Ti2PtNiSi4 in Pm, -1% biaxial strain in the (001) plane | PET-OMat-S (machine-learned potential) | atomic volume: 14.7 A^3/atom
Ta$_2$W$_4$CN$_5$ in #156 | r2SCAN | atomic volume: 10.4 A^3/atom
Na$_2$PtO$_2$ in #71, (001) in-plane biaxial strain of +1.2% | PBE | longest O bond length in the first coordination shell: 2.075 angstrom | lattice strain Δd/d$_0$ of the (001) planes: -0.809 %
gamma-silicon nitride, (110) in-plane biaxial strain of +1.6% | r2SCAN | m$_h$* (harmonic average over directions): 0.737 m₀ | ⟨σ$_∥$⟩ (tension positive): 12.38 GPa
HfWO$_5$ in #6, (100) in-plane biaxial strain of +1.5% | PBEsol | unit-cell parameter a: 3.857 angstrom | unit-cell edge length b: 3.852 angstrom | cell parameter along the c axis: 6.656 angstrom | mass density: 7.553 g/cm3 | mean nearest-neighbour distance: 1.904 angstrom | min. W–1NN distance: 1.792 angstrom
ordered In$_{0.8}$Al$_{0.2}$Sb in #44, at a pressure of 1 GPa | PBEsol+D3(BJ) | atomic volume: 32.2 A^3/atom
Nb$_2$Mo$_5$ in #69, -2% strain applied along the [100] axis | CHGNet 0.3.0 (machine-learned potential) | atomic volume: 16.5 A^3/atom
AlGa$_2$P$_3$ in #119, (001) in-plane biaxial strain of +1% | PBEsol | electron effective mass: 0.37 m₀
InVCSn in #156 | PBEsol | atomic volume: 19.4 A^3/atom
Na$_3$Cl$_2$Br in #187, (0001) in-plane biaxial strain of +3% | PBEsol | unit-cell parameter a: 4.062 angstrom | cell parameter along the c axis: 10.38 angstrom | mass density: 2.459 g/cm3 | mean nearest-neighbour distance: 2.890 angstrom | min. Cl–1NN distance: 2.865 angstrom | longest Cl bond length in the first coordination shell: 2.930 angstrom
B1 tantalum carbide, +1.5% strain along the [111] axis, no transverse cell relaxation | LDA | Fermi-level density of states: 0.329 states/eV per atom | average Fermi velocity: 9.333 10⁵ m/s
beta-Sn3N4 in P63/m, +1% uniaxial strain along [0001] | PBEsol | E$_{strained}$ − E$_{unstrained}$: 1.053 meV atom⁻¹ | uniaxial normal stress (compression negative): 2.127 GPa
TiBiMn2O6 in R3 | PBE | heat of formation: -1.85 eV atom⁻¹
EuNdNi$_{12}$P$_7$ in #174 | PBE+U | atomic volume: 12.7 A^3/atom
titanium orthosilicate in #216 | PBE | Voigt–Reuss–Hill shear modulus: 25.81 GPa | isotropic Young's modulus in the Voigt–Reuss–Hill (VRH) scheme: 71.87 GPa | elastic tensor component C$_{11}$: 133.7 GPa | elastic tensor component C$_{12}$: 99.82 GPa | elastic tensor component C$_{44}$: 34.21 GPa
SrCaTi$_2$O$_6$ in #25 | PBE (remark: doubtful: it includes the strain energy of another functional's geometry) | heat of formation: -3.13 eV atom⁻¹